Calculated properties

Calculations on neutral N_i in W2B (I4/mcm) (B-rich limit, 24-atom supercell) with r2SCAN+SOC (remark: doubtful: it includes the strain energy of another functional's geometry) yield a formation energy of 2.6 eV.
With PBEsol, we obtain for a neutral Ni vacancy in NiCO3 (R-3c) (40-atom cell, from the pure elements) (remark: doubtful) a formation energy of 2.1 eV.